Computed values

monoclinic Sc2ZrAg6 (C2/m, No. 12) was studied in DFT (r2SCAN), where its mean Bader charge on scandium atoms equals 1.57 e, its mean Bader charge on zirconium atoms equals 1.51 e and its mean Bader charge on silver atoms equals -0.78 e.